Calculations on a neutral Ge vacancy (site 1 of 3) in Sn2Ge3 in C2/m (30-atom cell, Ge-rich) with hybrid DFT (HSE06) (remark: doubtful: it includes the strain energy of another functional's geometry) yield an energy of formation of 1.99 eV. Calculations on a neutral Ba vacancy in BaSO4 in Pnma (48-atom cell, from the pure elements) with MACE-MPA-0+D3(BJ) (machine-learned potential) yield an energy of formation of 10.31 eV. Calculations on a neutral Nb vacancy (site 5 of 7) in Nb13Rh3 in Amm2 (32-atom cell, Nb-rich) with DFT (PBEsol) yield an energy of formation of 3.23 eV. Calculations on a neutral Zn-on-Nb antisite in Nb3Zn in Pm-3n (32-atom cell, Nb-rich) with r2SCAN+SOC (remark: doubtful: it includes the strain energy of another functional's geometry) yield an energy of formation of 0.11 eV. With SevenNet-0 (machine-learned potential), we obtain for a Taᵢ (q = 0) center in trigonal TaHfSSe₃ in #156 (24-atom cell, from the pure elements) (remark: doubtful: it includes the strain energy of another functional's geometry) an energy of formation of -0.08 eV. Calculations on a V(N) (q = 0) center in cubic CuH₃NCl in #199 (48-atom cell, from the pure elements) with hybrid DFT (HSE06) (remark: doubtful: it includes the strain energy of another functional's geometry) yield an energy of formation of 5.61 eV. With hybrid DFT (HSE06), we obtain for a V(O) (q = 0) center (site 1 of 2) in rhombohedral ZrPbSc₂O₆ in #146 (30-atom cell, from the pure elements) an energy of formation of 6.03 eV. With r2SCAN+D3(BJ), we obtain for a neutral Se-on-S antisite (next to 3 Sn) in TaSn2S2Se4 in P3m1 (36-atom cell, from the pure elements) an energy of formation of 0.25 eV. Calculations on a neutral In interstitial in MgLa2InN in P4/mmm (30-atom cell, from the pure elements) with r2SCAN+D3(BJ)-ATM yield an energy of formation of 2.33 eV. With DFT (PBEsol), we obtain for a neutral Zr vacancy (site 1 of 2) in Hf3Zr4N7 in R3 (28-atom cell, from the pure elements) (remark: doubtful) an energy of formation of 2.69 eV. With r2SCAN+SOC, we obtain for a V(Zr) (q = 0) center (site 1 of 3) in orthorhombic Zr₄Hf₂CN₅ in #47 (48-atom cell, from the pure elements) (remark: doubtful) an energy of formation of 3.97 eV. Calculations on a V(Al) (q = 0) center (site 3 of 4) in monoclinic Al₄PAs₃ in #6 (32-atom cell, from the pure elements) with DFT (PBEsol) (remark: doubtful) yield an energy of formation of 4.32 eV.